Calculated properties

IMgScTe2 (space group P2/m, no. 10) by PET-OMAD-S (machine-learned potential) (remark: without LO-TO splitting) => highest-frequency Γ mode without LO–TO splitting 226 1/cm